Calculated properties

With PBEsol, we obtain for LiNbO3-type ZnGeO3 ((0001) in-plane biaxial strain of -2%) a me* of 0.24 mₑ.